Calculated properties

Crystal, Space group, Case, Functional, Remark, Result
rock salt Ga0.75Sc0.25N with B on 2.08% of the cation sites, -, "stress-free, one quasi-random Ga35Sc12BN48 cell", LDA, the same calculation in r2SCAN+rVV10 missed its lab check, total energy relative to the wurtzite structure 438.3 meV per formula unit
gas-phase IrBr(CO)2⁺ production via e⁻ + IrBr(CO)3 → IrBr(CO)2⁺ + CO + 2e⁻, -, -, B2GP-PLYP-D3(BJ)//ωB97X-D3(BJ), not checked against measurements, thermochemical threshold at 0 K 11.05 eV
"half-OH, half-H terminated Si(100)-(2×1) surface (one of each per dimer, every OH on the same side of the row)", -, "etch step (*Si)2(*SiH)Si(OH) + HCl(g) → (*Si)2(*SiH)SiCl + H2O(g) (HCl replacing OH), cell area 1.18 nm²", ωB97M-V//r2SCAN+rVV10 with a CCSD(T) cluster correction, not checked against measurements, "adsorption energy before reaction (negative if bound) -0.42 eV; ΔE (separated reactants → separated products) -0.19 eV; reaction energy before product desorption, relative to the separated reactants -0.66 eV; E_des(product) 0.47 eV"
alpha-Al2O3, "R-3c, No. 167", "nitrogen–carbon defect pair (N_O–C_Al), charge 0, C1 symmetry, local vibrational mode: the 2nd highest of 3", r2SCAN, -, KE(defect C)/KE(mode) 0.73; KE(O)/KE(mode) for O at 1.36 Å from defect C (higher ratio of 2 such atoms) 0.08; fractional contribution to the mode's kinetic energy from the smaller contributor of 2 oxygen atoms 1.36 Å from the defect's carbon 0.07; KE(defect N)/KE(mode) 0.04; angle between the c axis and the displacement of the defect C atom 90 deg